## lanthanum yttrium bismuth antimonide (La2Y2BiSb) (space group Imma)
r2SCAN+D3(BJ)+SOC results
heat of formation: -0.96 eV atom⁻¹

## titanium tantalum carbide (TiTa4C4) (space group I4/m)
PET-OMat-S (machine-learned potential) results
heat of formation: -0.73 eV atom⁻¹

## cobalt platinum germanide (CoPt7Ge4) (space group Pm)
PET-OMat-S (machine-learned potential) results
heat of formation: -0.28 eV atom⁻¹

## ReWSe2S2, isolated sheet
optB88-vdW results
heat of formation: -0.44 eV atom⁻¹

## MgSiPAs (space group Cc)
PBEsol results
heat of formation: -0.35 eV atom⁻¹

## ordered Ba0.2Ca0.8Se (space group C2/m)
PBEsol results
heat of formation: -2.02 eV atom⁻¹

## hafnium molybdenum tin selenide (HfMoSn3Se10) (space group Cm), isolated sheet, 1 layer thick
vdW-DF-cx results
remark: doubtful: it includes the strain energy of another functional's geometry
heat of formation: -0.45 eV atom⁻¹

## rubidium copper gold iodide (Rb2CuAuI6) (space group I4/mmm)
PBEsol results
heat of formation: -0.84 eV atom⁻¹